When In2GaBAs4 [I-4] (+2% biaxial strain in the (100) plane, other dimensions held) is calculated with DFT (PBEsol) (remark: doubtful: the gap is so narrow that the bands may be crossed or inverted), the calculated smallest direct gap is 0.143 eV.
When ZrHfO4 [P-4m2] (at 9 GPa) is calculated with DFT-LDA (remark: doubtful), the hole mass (harmonic mean over directions) is 1.189 m_e.
We ran DFT-LDA on ordered Cd0.75Zn0.25Se [P-43m] and found that its bulk modulus is 64 GPa.
When tantalum carbide [P6_3mc] is calculated with r2SCAN+SOC (remark: doubtful: it includes the strain energy of another functional's geometry), the formation energy is -0.23 eV per atom. Experiment gives TaC (Fm-3m) a formation enthalpy of -146.5 kJ/mol (298 K).
We ran DFT (PBEsol) on MoTiN2 [R3m] and found that its volume is 11.8 Å³ per atom.
We ran DFT (PBEsol) on YSc2InP4 [I4/mmm] and found that its density is 4.344 g/cm³, its mean distance to the nearest neighbour is 2.700 Å, its lattice constant a is 5.429 Å, its lattice constant c is 10.83 Å and its mean distance from the P site to its 6 nearest neighbours is 2.712 Å.
When Hf2Zr5CN6 [Cm] is calculated with DFT (PBEsol), the calculated band gap is 0.00 eV.
When ordered W0.5Mo0.5 [Pmm2] (+1.2% uniaxial strain parallel to [010]) is calculated with DFT (PBEsol), the lattice constant a is 4.422 Å, the lattice constant b is 4.499 Å, the lattice constant c is 6.266 Å, the density is 14.91 g/cm³, the mean distance to the nearest neighbour is 2.708 Å and the shortest distance from W to its first shell of neighbours is 2.707 Å.
We ran SevenNet-l3i5 (machine-learned potential) on Ni2Al5 [P6_3/mmc] and found that its lowest optical phonon at the zone centre (negative if imaginary) is 79.82 cm⁻¹.
When Hf5TaN6 [P2/m] is calculated with PET-OMat-S (machine-learned potential), the formation energy is -1.66 eV per atom.
When CaFeO2 [P4/mmm] (on the lattice of CaCuO2) is calculated with DFT (PBEsol), the longitudinal speed of sound in a polycrystal is 6.984 km/s, the transverse speed of sound in a polycrystal is 4.165 km/s and the elastic Debye temperature is 607.6 K.
When ordered Ta0.5Nb0.5VN2 [Pmm2] (biaxially strained by +3% in the (001) plane) is calculated with PW91, the density of states within about 0.2 eV of the Fermi level is 0.103 states/eV per atom.